First-principles data

With vdW-DF-cx, we obtain for the orthorhombic Mg₅Rh₆Sn(0 1 0) surface (Cmmm) (13.1 Å thin film) (remark: doubtful) a DOS within ~0.2 eV of EF of 0.536 states/eV per atom. Calculations on rhombohedral MgZn₆O₇ (R3) with r2SCAN yield a cell parameter a of 8.518 angstrom and a lattice parameter c of 7.886 angstrom. Calculations on the tetragonal TaSiP(1 0 0) surface (P4/nmm) (5.1 Å thin film) with PET-OMat-S (machine-learned potential) yield a specific surface energy of 2.04 J m⁻². With r2SCAN, we obtain for lead on the bismuth site in rhombohedral LaBiRu₂O₆ (R3) (1/4 substitution) (remark: doubtful: the average over energy may be far from the value at the Fermi level itself, and can even change the other way) a DOS within ~0.4 eV of EF of 0.722 states/eV per atom. With r2SCAN, we obtain for the tetragonal LaPdSb₂(1 0 0) surface (P4/nmm) (6.7 Å thin film) an electron work function of 3.89 eV. Calculations on the trigonal PbRuTeO₆(112̄0) surface (P312) (5.3 Å thin film) with PBEsol yield a mean nearest-neighbor separation of 1.877 angstrom, a film thickness t from the outermost nuclear positions of 5.236 angstrom and a closest atom–atom distance of 1.665 angstrom. With PBEsol+DMFT, we obtain for a neutral oxygen monovacancy in tetragonal Ba₃NiN₂O (P4/mmm) (supercell of 28 atoms) a highest long-lived on-site d-electron moment in the paramagnetic (PM) phase of 0.525 μB and a largest unscreened (instantaneous) d-shell local moment of 1.060 μB. Calculations on lead on the aluminum site in tetragonal Ca₂Cu₄Zn₃Al (P4̄m2) (1/4 substitution) with BEEF-vdW yield a DOS within ~0.4 eV of EF of 0.455 states/eV per atom. With HSE06, we obtain for germanium on the phosphorus site in orthorhombic Zn₂MnPN₄ (Fmm2) (1/4 substitution) (remark: doubtful) a theoretical largest energy gap near the Fermi level of 1.088 eV, a net spin magnetic moment per cell of 0.000 μB and a maximum spin magnetic moment on a single atom of 3.828 μB. With r2SCAN+D3(BJ), we obtain for Sn substituting for Se in 2H-TaSe2 (P63/mmc) (1 in 16) a substitutional energy of 2.43 eV. Calculations on the hexagonal Pd₃Cu(0001) surface (P6₃/mmc) (6.7 Å thin film) with HSE06 (remark: doubtful: the k-mesh, or the interpolation on it, may be too coarse) yield an electron work function of 5.15 eV. With r2SCAN, we obtain for mercury on the zinc site in monoclinic ordered Mg₀.₇₅Zn₀.₂₅Pt (C2/m) (1/4 substitution) a DOS within ~0.4 eV of EF of 0.240 states/eV per atom. Calculations on lead on the lithium site in tetragonal Li₂VF₆ (P4₂/mnm) (1/8 substitution) with r2SCAN+rVV10 yield a net spin magnetic moment per cell of 5 μB and a maximum spin magnetic moment on a single atom of 1.145 μB. Calculations on a neutral copper monovacancy in rhombohedral Nb₂Co₃Cu (R3̄m) (supercell of 24 atoms) with r2SCAN (remark: doubtful: the cells may be in different spin or electronic states, so their differences needn't come from the stated change) yield a DOS within ~0.4 eV of EF of 0.979 states/eV per atom and a net spin magnetic moment per cell of 23.46 μB. With vdW-DF-cx, we obtain for the (110) surface of CrIr2Zn (P4/mmm) (9.6 Å film) an electron work function of 4.74 eV. With MS-PBEl, we obtain for lead on the aluminum site in monoclinic Sr₃Al₂As₄ (C2/c) (1/8 substitution) a net spin magnetic moment per cell of 0.997 μB and a maximum spin magnetic moment on a single atom of 0.105 μB. With PET-OMat-S (machine-learned potential), we obtain for gold on the platinum site in tetragonal MgLaPtGe₂ (I4̄m2) (1/5 substitution) a substitutional energy of 0.76 eV. With HSE06, we obtain for a (101̄1) slab of AgCu₂Sn₄ (film thickness ~7 Å, plane indexed on the ordered lattice, In replacing the outermost Sn atoms) (remark: doubtful) a DOS within ~0.2 eV of EF of 0.453 states/eV per atom. With SevenNet-l3i5+D3(BJ) (machine-learned potential), we obtain for trigonal YCuS₂ (P3m1) a stiffness matrix element C44 of 13.17 GPa, an isotropic Poisson ratio (VRH) of 0.371, a longitudinal sound speed in the polycrystalline material of 5.050 km s⁻¹, a polycrystalline transverse sound velocity of 2.285 km s⁻¹ and a θD from elastic constants of 284.3 K. Calculations on bromine on the oxygen site (4-fold site) in tetragonal Ti₄O₅ (I4/m) (1/20 substitution) with PBEsol yield a DOS within ~0.4 eV of EF of 0.432 states/eV per atom. Calculations on the (11-20) surface of Ga5NP3As (R3m) (7.5 Å film) with r2SCAN+D3(BJ) yield a conduction band minimum below the vacuum level of 4.00 eV. Calculations on selenium on the sulfur site in monoclinic TeS₂ (C2) (1/16 substitution) with r2SCAN+D3(BJ) yield a theoretical largest energy gap near the Fermi level of 1.345 eV and a theoretical E_gap (HOMO-LUMO) of 1.345 eV. Calculations on the monoclinic Cs₅H₄Br(0 1 0) surface (C2/m) (9.1 Å thin film) with PBEsol yield a specific surface energy of 0.19 J m⁻². Calculations on NbVSe4 (C2/m) with LDA yield a DOS within ~0.4 eV of EF of 0.593 states/eV per atom, a near-EF spin polarization of -8.99 % and a maximum spin magnetic moment on a single atom of 1.125 μB.